formula  space group  system  theory  result
Ba4Zr3TiO12  P4/mmm  carriers: holes  HSE06  smallest eigenvalue of the HSE06 hole effective mass tensor 2.49 mₑ; HSE06 hole effective mass along the heaviest direction 4.04 mₑ; assured valence-band density of states effective mass at the HSE06 level 4.75 mₑ; Nv*K* for holes (HSE06) 4.4; assured hole Fermi surface complexity factor (HSE06) 3.2; HSE06 minimum direct VB1–VB2 splitting near the VBM 0.00 eV
cubic AlN  F-43m  carriers: holes  HSE06  smallest eigenvalue of the HSE06 hole effective mass tensor 1.39 mₑ; HSE06 hole effective mass along the heaviest direction 1.39 mₑ; assured valence-band density of states effective mass at the HSE06 level 5.14 mₑ; Nv*K* for holes (HSE06) 11.5; assured hole Fermi surface complexity factor (HSE06) 7.1; HSE06 minimum direct VB1–VB2 splitting near the VBM 0.00 eV
Pb2CrO5  C2/m  carriers: holes  HSE06  smallest eigenvalue of the HSE06 hole effective mass tensor 1.08 mₑ; assured valence-band density of states effective mass at the HSE06 level 3.84 mₑ; Nv*K* for holes (HSE06) 3.2; assured hole Fermi surface complexity factor (HSE06) 3.2; HSE06 minimum direct VB1–VB2 splitting near the VBM 0.34 eV